DFT results

a-In-Sn-O (In:Sn = 5:1) containing an H_i defect | DD-PBE0 (remark: a learned potential made the glass; not checked against measurements; some of its traps are shallow in r2SCAN, and may ionise in a larger cell) | standard deviation over sites of the energy as a hydroxyl beside two trapped electrons less that as a hydride (charge -1): 0.48 eV